Computed values

At the unimolecular rate theory on ωB97M-V//PBE0-D3(BJ) level, gaseous HfCp2Cl2 (partial pressure 10 Pa in 100 Pa of N₂) (remark: this method missed its lab check on main-group rates) shows a common logarithm of the upper bound to the total one-step unimolecular thermal decomposition rate in s⁻¹ at 100 °C of -33.1, a common logarithm of the upper bound to the total one-step unimolecular thermal decomposition rate in s⁻¹ at 200 °C of -21.7, a common logarithm of the upper bound to the total one-step unimolecular thermal decomposition rate in s⁻¹ at 300 °C of -14.3, a common logarithm of the upper bound to the total one-step unimolecular thermal decomposition rate in s⁻¹ at 400 °C of -9.1 and a T at which k_uni,max = 0.01 s⁻¹ (upper bound, all one-step unimolecular decomposition channels) of 615 °C.
At the r2SCAN + one-dimensional multiphonon theory with HSE06 coupling level, interstitial N in 4H-SiC [P63mc] (net spin 1 μB at charge 0 and 0 μB at charge -1, in a metastable form at charge 0) (remark: other routes probably dominate; depends on where the coupling is taken; such values missed their lab check badly, and real capture can be far faster) shows a σ_p (direct multiphonon, 300 K, q = -1) of 3.6e-16 cm².
At the LAK ΔSCF on r2SCAN geometries level, an O atom (neighbours Zn at 1.87 Å (which has 4 O), Zn at 1.87 Å (4 O), Zn at 1.93 Å (4 O)) in amorphous phase of In-Ga-Zn-O with 5:1:6 cation stoichiometry (sample 3, generated by quenching, no defect introduced) (remark: not checked against measurements; a learned potential made the glass) shows a core-electron binding energy shift ΔCEBE of O 1s from the O mean in the defect-free film of -0.67 eV.
At the DD-r2SCAN level, Ir on Si's site in α-quartz SiO2 [P3221] (net spin 1 μB at charge +2 and 0 μB at charge +1) shows a generalized coordinate change ΔQ, charge states +2/+1 of 3.97 amu^½ Å and a maximum displacement of any atom between the q = +2 and q = +1 geometries of 0.34 Å.
According to ωB97M-V//r2SCAN+rVV10, NH₃(ads) on β-Si₃N₄(0001), surface termination 6.0 OH/nm² + 6.0 NH/nm² (molecular adsorption, coverage 0.67 nm⁻²) (remark: not checked against measurements; the surface is metastable, as it has a lower form) has an electronic adsorption energy ΔE_ads, exothermic negative of -0.59 eV.
According to DFT-HSE06, an H2O impurity (one molecule, intact or as two OH) in amorphous 1:2:1 In-Ga-Zn oxide (at a site beside a void where it rests at charge 0 as two hydroxyls, with O bonded to Ga at 1.92 Å, Ga at 2.03 Å, and O bonded to Ga at 1.92 Å, Ga at 2.03 Å, Fermi level at the conduction band minimum, against water vapour) (remark: a learned potential made the glass; not checked against measurements, and a related check on crystals missed; without dispersion; one site in one model; includes a lasting rearrangement of the glass) has a formation energy in charge state 0 of -0.90 eV.
According to r2SCAN+rVV10, a 3-atom Ni cluster on Ru(0001), with a full layer of H in fcc hollows (putative global minimum, including any reaction with the surface) (remark: this method missed its lab check; it reacts with the surface, and a lower structure may well be missing) has an average adatom–adatom binding energy per atom of the cluster, isolated-adatom reference (positive = attractive) of 0.85 eV, a formation energy per atom with respect to bulk metal of 0.72 eV and an E_b/n relative to isolated gas-phase atoms (positive = bound) of 4.13 eV.
According to DFT-r2SCAN, wurtzite Al₀.₆₇Sc₀.₃₃N co-doped with Zn (4.17% of cation sites) and Si (4.17% of cation sites) (stress-free, Al₂₈Sc₁₆Si₂Zn₂N₄₈ SQS supercell, one configuration) has a static k value perpendicular to the c-axis at fixed strain of 9.66 and a low-frequency dielectric constant for E ∥ c, clamped cell of 13.18.
At the r2SCAN-D4/SMD//B3LYP-D4 level, Si-N bond breaking by H2O (aqueous, Si3N4 cluster model Si(NHSiH₃)₃-NH₂) (3 additional explicit water molecules, pure water, associative mechanism) (remark: this method missed its lab check; the change with temperature is unreliable; ωB97M-V's Si-N barriers are far below those from measured etch rates) shows a log10 of the reaction rate per bond in 1/s from the Eyring equation for pure water at 80 °C of 0.1 and a log10 of the reaction rate per bond in 1/s from the Eyring equation for pure water at 160 °C of 0.8.
At the DFT-PBEsol level, random substitution of nickel by silicon in NiSi [Pnma] (Ni-site fraction 24%, overall site fraction 12.0/100) (remark: many defects may have changed form on relaxing; a cell changed shape, which a film might not allow) shows a shortest Ni–Ni distance of 2.31 Å, a smallest separation between any nickel atom and its nearest silicon neighbour of 2.17 Å and a shortest Si–Si distance of 2.37 Å.
At the HSE06 (relaxed in HSE06) level, O vacancy in amorphous In–Zn–O with a cation ratio In:Zn of 1:1 (S1 (162-atom structural model)) (remark: a learned potential made the glass; not checked against measurements; the RPA puts such levels lower in energy; corrected for the glass's own relaxation) shows a depth of the thermodynamic transition level ε(+2/0) below the CBM, using the most stable site for each charge of -0.29 eV.
According to RPBE on rescaled r2SCAN geometries, a free-standing 1.09 nm thick (010) film of TiSi [Pnma] (6 atomic layers) (remark: this method missed its lab check on elements' work functions) has a workfunction ϕ of 3.81 eV.